Computed values

When Cu<sub>2</sub>Pt<sub>2</sub>La (P4/mmm, tetragonal) is calculated with HISS, the average volume per atom is 19 A^3/atom.